Computed values

SevenNet-l3i5 (machine-learned potential) gives a half-Heusler MgPdSb(110) slab (d_slab = 11.1 Å) a surface energy σ of 0.68 J/m². SCAN predicts that the (110) surface of SbPS4 (C2221) (5.4 Å film) (remark: doubtful: it includes the strain energy of another functional's geometry) has a surface energy σ of 0.03 J/m². DFT-HSE06 gives the (110) surface of MgAg2Cu (Fm-3m) (11.1 Å film) (remark: doubtful: it includes the strain energy of another functional's geometry) a surface energy σ of 0.95 J/m². DFT-HSE06 gives the (100) surface of RhAgTe4 (P2/m) (5.1 Å film) (remark: doubtful: it includes the strain energy of another functional's geometry) a surface energy σ of 0.39 J/m². PET-OMat-S (machine-learned potential) gives a Co2Al3(001) slab (I4/mmm) (d_slab = 14.1 Å) a surface energy σ of 1.21 J/m². PET-OMat-S (machine-learned potential) gives the (110) surface of CuInSn2 (P4/mmm) (6.8 Å film) a surface energy σ of 0.31 J/m². SevenNet-l3i5 (machine-learned potential) gives a CaCo2P2(100) slab (P4/nmm) (d_slab = 7.7 Å) a surface energy σ of 1.06 J/m². DFT (LDA) predicts that the (110) surface of YScRhPt (P4mm) (7.0 Å film) (remark: doubtful: it includes the strain energy of another functional's geometry) has a surface energy σ of 1.50 J/m². DFT-r2SCAN predicts that a Nb2V2CN3(11-20) slab (P3m1) (d_slab = 7.2 Å) (remark: doubtful) has a surface energy σ of 2.65 J/m². DFT-PBEsol gives the (010) surface of AuNi3Sn3 (Cm) (8.0 Å film) a surface energy σ of 1.31 J/m². EAM (force field) gives the (110) surface of TaMo10 (C2/m) (12.4 Å film) a surface energy σ of 2.60 J/m². DFT-r2SCAN gives a Li2InSbSe4(100) slab (I-4m2) (d_slab = 11.1 Å) a surface energy σ of 0.17 J/m². DFT-PBEsol predicts that the (010) surface of BaCuSbSe3 (P21/m) (6.2 Å film) has a surface energy σ of 0.50 J/m². DFT-r2SCAN predicts that a TiPd4(110) slab (I4/m) (d_slab = 8.7 Å) has a surface energy σ of 1.76 J/m². PET-MAD-S 1.6 (machine-learned potential) predicts that a MgLa2Pt2Al3(010) slab (Cm) (d_slab = 6.5 Å) has a surface energy σ of 1.37 J/m². DFT-PBEsol gives the (010) surface of La2WN4 (Fddd) (8.0 Å film) a surface energy σ of 1.43 J/m². PET-MAD-S 1.6 (machine-learned potential) predicts that the (010) surface of MgCd4SeTe4 (Cm) (6.8 Å film) has a surface energy σ of 0.35 J/m². DFT-PBEsol gives a ScNi3Ga2(10-10) slab (P63/mmc) (d_slab = 10.5 Å) a surface energy σ of 2.08 J/m². HISS predicts that a Hf2Ti2BiSb(100) slab (I4mm) (d_slab = 4.0 Å) (remark: doubtful: it includes the strain energy of another functional's geometry) has a surface energy σ of 1.70 J/m². PET-OMAD-S (machine-learned potential) predicts that an InAl3AsSb3(010) slab (Cm) (d_slab = 8.7 Å) has a surface energy σ of 0.53 J/m². DFT-PBEsol gives the (110) surface of Y3ScAl4 (P4/mmm) (4.9 Å film) a surface energy σ of 1.22 J/m². HISS gives a FeCoNi4(110) slab (Pmm2) (d_slab = 8.0 Å) (remark: doubtful: it includes the strain energy of another functional's geometry) a surface energy σ of 1.34 J/m². DFT-r2SCAN predicts that the (110) surface of Y2PdGa (Fm-3m) (7.4 Å film) has a surface energy σ of 1.09 J/m². DFT-HSE06 predicts that an IrGa2O6(001) slab (Pnnm) (d_slab = 12.5 Å) (remark: doubtful: it includes the strain energy of another functional's geometry) has a surface energy σ of 1.53 J/m². EAM (force field) predicts that a CoAg3Al3(11-20) slab (R3m) (d_slab = 5.7 Å) has a surface energy σ of 1.16 J/m². PBEsol+D3 predicts that the (010) surface of MgCu2SiSSe3 (Cm) (4.0 Å film) (remark: doubtful: it includes the strain energy of another functional's geometry) has a surface energy σ of 0.75 J/m². PET-OMat-S (machine-learned potential) gives a Zr2Co3Al(10-10) slab (P63/mmc) (d_slab = 13.1 Å) a surface energy σ of 2.12 J/m². HISS predicts that a LaYPt2(010) slab (Amm2) (d_slab = 7.6 Å) (remark: doubtful: it includes the strain energy of another functional's geometry) has a surface energy σ of 1.20 J/m². SevenNet-0 (machine-learned potential) gives a C40 NbSi2(11-20) slab (d_slab = 4.0 Å) a surface energy σ of 1.61 J/m². MACE-MPA-0 (machine-learned potential) predicts that a ScW(001) slab (P4/nmm) (d_slab = 7.5 Å) has a surface energy σ of 0.84 J/m². DFT-PBEsol gives the (10-10) surface of MgLaAu2Zn2 (P-3m1) (15.5 Å film) a surface energy σ of 1.30 J/m². DFT-PBEsol gives a rhombohedral HoOF(0001) slab (d_slab = 18.8 Å) a surface energy σ of 1.12 J/m².